The point defect F_C in diamond (carbon) was studied in HSE, where its emission linewidth at 300 K for hole capture by the -1 charge state equals 0.25 eV.
The point defect Au_Si in 4H-carborundum (Wyckoff 2b site, 4-fold coordinated by C, mean neighbour distance 1.89 Å) was studied in HSE, where its PL FWHM (300 K, electron capture, initial charge 0) equals 0.34 eV.
Within DD-RSH-CAM, the point defect Pd_i in B-ditantalum pentoxide (remark: a lower state may be missing; a charge may not be stable; this method missed its lab check on levels) is found to have a PL FWHM (300 K, electron capture, initial charge +3) of 0.84 eV.
Zr on Y's site in cubic Y2O3 [Ia-3] (on the 8a site with 6 O neighbours at a mean 2.28 Å) was studied in DD-RSH-CAM (remark: a lower state may be missing; this method missed its lab check on levels), where its emission linewidth at 300 K for hole capture by the 0 charge state equals 0.71 eV.